First-principles data

crystal	space group	system	theory	remark	result	experimental value
Ir2Cu3Al5	C2/m, monoclinic	-	HSE03	-	density of states within about 0.4 eV of the Fermi level 0.283 states/eV per atom	-
VCr2Pd	Ama2	-	r2SCAN	doubtful: the cells may be in different spin or electronic states, so their differences needn't come from the stated change	density of states within about 0.4 eV of the Fermi level 0.856 states/eV per atom; energy of mixing from Cr3Pd and V3Pd in the Pm-3n structure -133.3 meV/atom	-
USi3	Pm-3m	-	LDA+SOC	-	density of states within about 0.2 eV of the Fermi level 0.920 states/eV per atom; mean Fermi velocity 3.533 10⁵ m/s	-
Hf5N4(100)	I4/m, tetragonal	10.6 Å film	r2SCAN	-	work function 2.79 eV	-
BSi2As	I-42d, tetragonal	-	PBEsol	without LO-TO splitting	highest zone-center phonon frequency 743 cm-1	-
TaNb2WCo8	P3m1, trigonal	Nb-site Hf (HfNb) (next to 12 Co, 1 Nb and 3 W), 1 in 6	PBEsol	-	density of states within about 0.4 eV of the Fermi level 1.471 states/eV per atom	-
ScRuFe2C	P4/mmm, tetragonal	-	r2SCAN	-	spin polarisation near the Fermi level -49.48 %; largest spin moment on one atom 2.192 μB	-
Ta3Cr5N4	P4mm, tetragonal	neutral N vacancy defect (VN) (site 1 of 4), 48-atom cell	PBEsol	doubtful	density of states within about 0.4 eV of the Fermi level 0.457 states/eV per atom; spin polarisation near the Fermi level 6.14 %; net spin moment of the cell 7.276 μB; largest spin moment on one atom 1.989 μB	-
ZrPdSi	P31m, trigonal	Si-site Ga (GaSi) (next to 6 Pd and 3 Zr), 1 in 9	HSE06	-	density of states within about 0.4 eV of the Fermi level 0.364 states/eV per atom	-
Sr2Sc2O5	C2/m	(110) surface, 7.7 Å film	HSE06	-	theoretical smallest direct gap 3.942 eV	-
Sn3Ge4Si5	Pm	neutral Ge-on-Si antisite (site 3 of 5), 24-atom cell, from the pure elements	LDA	doubtful: it includes the strain energy of another functional's geometry	formation energy -0.11 eV	-
PbSn4S5	I4	-	PBEsol	-	bulk modulus 48 GPa	-
SrAu2Ga2	P4/nmm, tetragonal	neutral interstitial C atom (C(i)), 30-atom cell	optB88-vdW	-	density of states within about 0.4 eV of the Fermi level 0.398 states/eV per atom	-
C15 TiCo2	-	-	MS-PBEl	-	density of states within about 0.4 eV of the Fermi level 1.318 states/eV per atom	-
InGa2Te3	-	neutral Te vacancy defect (VTe) (site 2 of 6) in a sheet, 36-atom cell	HSE03	doubtful	electron affinity 3.65 eV	-
CrIr2Rh	I4/mmm, tetragonal	-	HSE06	-	density of states within about 0.4 eV of the Fermi level 0.762 states/eV per atom; spin polarisation near the Fermi level 9.61 %; largest spin moment on one atom 3.143 μB	-
NiWO4	P2/c	Pd substituting for Ni, 25% Pd	vdW-DF	not the ground state	net spin moment of the cell 4 μB; largest spin moment on one atom 1.552 μB	-
Y7Pd2S2	Imm2, orthorhombic	-	PBEsol	without LO-TO splitting	highest zone-center phonon frequency 255 cm-1	-
Pb2CdS2Se	I4/mmm	-	PET-OMat-S (machine-learned potential)	-	formation energy -0.52 eV/atom	-
La3Ni8Au	Cm, monoclinic	neutral La vacancy defect (VLa) (next to 4 La and 12 Ni), 36-atom cell, from the pure elements	PET-OMat-S (machine-learned potential)	-	formation energy 1.36 eV	-
B1 barium oxide	-	-	TM	-	theoretical band gap 1.84 eV	band gap = 3.8 eV
Ca7CuPt2O12	C2, monoclinic	Pt-site In (InPt), 1 in 4	HSE06	doubtful	theoretical widest gap near the Fermi level 1.774 eV	-
CaRh2GeP(100)	I4mm, tetragonal	8.0 Å film	HSE06	-	density of states within about 0.2 eV of the Fermi level 0.375 states/eV per atom	-
ScAu4Zn3	P4/mmm, tetragonal	-	r2SCAN	-	lattice constant a 4.512 Å; lattice constant c 6.516 Å	-